Simulation summary

the intermetallic Ga3Bi (0001) surface [P6_3/mmc, No. 194] (film thickness 11.5 Å) was studied in GGA-PBEsol (remark: doubtful), where its electronic DOS in a window of about ±0.2 eV centered on the Fermi energy equals 0.451 states/eV per atom.

Within r2SCAN+rVV10, face-centered cubic Pd is found to have an electronic DOS in a window of about ±0.2 eV centered on the Fermi energy of 2.163 states/eV per atom and an average Fermi velocity of 2.933 10⁵ m/s.

Within GGA-PBEsol, the intermetallic YNi2Zn4 (101) surface [I4/mmm, No. 139] (film thickness 11.7 Å) is found to have an electronic DOS in a window of about ±0.2 eV centered on the Fermi energy of 0.614 states/eV per atom.

ScTa2Ru [Immm] was studied in v2-sregTM, where its electronic DOS in a window of about ±0.2 eV centered on the Fermi energy equals 0.765 states/eV per atom and its average Fermi velocity equals 3.779 10⁵ m/s.

the intermetallic BaPdCuGa (11-20) surface [R3m, No. 160] (film thickness 8.7 Å) was studied in r2SCAN meta-GGA, where its electronic DOS in a window of about ±0.2 eV centered on the Fermi energy equals 0.642 states/eV per atom.

Within r2SCAN meta-GGA, intermetallic Ni2CuAl2 [R3m, No. 160] is found to have an electronic DOS in a window of about ±0.2 eV centered on the Fermi energy of 0.448 states/eV per atom.

Within DFT-LDA, the intermetallic Rh3Ni (111) surface [Pm-3m, No. 221] (film thickness 4.3 Å) (remark: doubtful) is found to have an electronic DOS in a window of about ±0.2 eV centered on the Fermi energy of 2.003 states/eV per atom.

Within HSE06 hybrid DFT, intermetallic MgHfZrPd [P4mm, No. 99] is found to have an electronic DOS in a window of about ±0.2 eV centered on the Fermi energy of 0.441 states/eV per atom and an average Fermi velocity of 5.838 10⁵ m/s.

the intermetallic Sr5Ca2 (100) surface [C2/c, No. 15] (film thickness 9.1 Å) was studied in GGA-PBEsol (remark: doubtful), where its electronic DOS in a window of about ±0.2 eV centered on the Fermi energy equals 1.525 states/eV per atom.

The (100) face of SrIrSi (strontium iridium silicide) [P4/nmm, No. 129] (film thickness 12.2 Å) was studied in HSE06 hybrid DFT, where its electronic DOS in a window of about ±0.2 eV centered on the Fermi energy equals 0.543 states/eV per atom.

The (111) face of Sc6In2N (scandium indium nitride) [Fm-3m, No. 225] (film thickness 5.1 Å) was studied in HISS, where its electronic DOS in a window of about ±0.2 eV centered on the Fermi energy equals 1.091 states/eV per atom.

Within HSE06 hybrid DFT, a thin film exposing the (100) face of intermetallic Ru4Ir4Co (film thickness ~8 Å, plane indexed on the ordered lattice) is found to have an electronic DOS in a window of about ±0.2 eV centered on the Fermi energy of 0.667 states/eV per atom, a spin polarisation near the Fermi level of -13.03 % and a max. atomic spin moment ms of 2.257 Bohr magnetons.

The (11-20) surface of HfNi2As2 [P-3m1] (5.9 Å film) was studied in MS1, where its electronic DOS in a window of about ±0.2 eV centered on the Fermi energy equals 0.560 states/eV per atom.

the intermetallic ScAg2Zn (110) surface [P4mm, No. 99] (film thickness 7.0 Å) was studied in r2SCAN meta-GGA, where its electronic DOS in a window of about ±0.2 eV centered on the Fermi energy equals 0.635 states/eV per atom.

Within rVV10, an isolated sheet of Mo2ReSSe5 [Cm, No. 8] (1 monolayer) (remark: doubtful: the average over energy may be far from the value at the Fermi level itself, and can even change the other way) is found to have an electronic DOS in a window of about ±0.2 eV centered on the Fermi energy of 0.625 states/eV per atom.

Within HSE12s, the (11-20) face of PdNi2InSb (palladium nickel indium antimonide) [P3m1, No. 156] (film thickness 6.3 Å) is found to have an electronic DOS in a window of about ±0.2 eV centered on the Fermi energy of 0.405 states/eV per atom.

Within GGA-PBEsol, the (101) surface of CoCu8 [I4/mmm] (9.7 Å film) is found to have an electronic DOS in a window of about ±0.2 eV centered on the Fermi energy of 0.789 states/eV per atom, a spin polarisation near the Fermi level of -55.09 % and a max. atomic spin moment ms of 1.421 Bohr magnetons.

An isolated sheet of FeNb2S6 (iron niobium sulfide) [C2/m, No. 12] (1 monolayer) was studied in rVV10, where its electronic DOS in a window of about ±0.2 eV centered on the Fermi energy equals 0.311 states/eV per atom, its spin polarisation near the Fermi level equals -42.53 % and its max. atomic spin moment ms equals 2.180 Bohr magnetons.

The (0001) face of Nb3C2 (niobium carbide) [R-3c, No. 167] (film thickness 15.0 Å) was studied in v2-sregTM, where its electronic DOS in a window of about ±0.2 eV centered on the Fermi energy equals 0.491 states/eV per atom.

the intermetallic MgLaSc2Pd4 (11-20) surface [R-3m, No. 166] (film thickness 4.6 Å) was studied in r2SCAN+D3(BJ)-ATM, where its electronic DOS in a window of about ±0.2 eV centered on the Fermi energy equals 0.715 states/eV per atom.

the half-Heusler ScPtSn (110) surface (film thickness 6.7 Å) was studied in r2SCAN meta-GGA, where its electronic DOS in a window of about ±0.2 eV centered on the Fermi energy equals 0.850 states/eV per atom.

The (110) surface of YAuAgAl [F-43m] (7.1 Å film) was studied in TASK, where its electronic DOS in a window of about ±0.2 eV centered on the Fermi energy equals 0.607 states/eV per atom.

the Sc6GeTe5 (100) surface [C2/m, No. 12] (film thickness 10.0 Å) was studied in r2SCAN meta-GGA, where its electronic DOS in a window of about ±0.2 eV centered on the Fermi energy equals 0.575 states/eV per atom.

La3RhPt2In3 [P-62m] was studied in HSE06 hybrid DFT, where its electronic DOS in a window of about ±0.2 eV centered on the Fermi energy equals 0.614 states/eV per atom.

Within r2SCAN+SOC, the (100) surface of YPd2Ge2 [I4/mmm] (8.4 Å film) is found to have an electronic DOS in a window of about ±0.2 eV centered on the Fermi energy of 0.550 states/eV per atom.

the intermetallic La2Sc (10-10) surface [R32, No. 155] (film thickness 5.3 Å) was studied in GGA-PBEsol, where its electronic DOS in a window of about ±0.2 eV centered on the Fermi energy equals 1.806 states/eV per atom.

An isolated sheet of VSiTe [P4/nmm, No. 129] (2 ML) was studied in HSE06+D3(BJ), where its electronic DOS in a window of about ±0.2 eV centered on the Fermi energy equals 0.398 states/eV per atom.

The (11-20) face of LaScNi2Si2 (lanthanum scandium nickel silicide) [P-3m1, No. 164] (film thickness 4.1 Å) was studied in r2SCAN+rVV10, where its electronic DOS in a window of about ±0.2 eV centered on the Fermi energy equals 0.783 states/eV per atom.

Within DFT-LDA, intermetallic Co5Ni [P-62m, No. 189] is found to have an electronic DOS in a window of about ±0.2 eV centered on the Fermi energy of 0.892 states/eV per atom, a spin polarisation near the Fermi level of -59.62 % and a max. atomic spin moment ms of 1.547 Bohr magnetons.

ZrCo2P2 (zirconium cobalt phosphide) [P-3m1, No. 164] was studied in HSE06 hybrid DFT, where its electronic DOS in a window of about ±0.2 eV centered on the Fermi energy equals 0.562 states/eV per atom.

The (100) face of Y2PdGe2 (yttrium palladium germanide) [P4/mbm, No. 127] (film thickness 6.8 Å) was studied in HSE06 hybrid DFT (remark: doubtful), where its electronic DOS in a window of about ±0.2 eV centered on the Fermi energy equals 0.285 states/eV per atom.

Within HSE06 hybrid DFT, ZrIrCuAl [F-43m] is found to have an electronic DOS in a window of about ±0.2 eV centered on the Fermi energy of 0.574 states/eV per atom and an average Fermi velocity of 4.336 10⁵ m/s.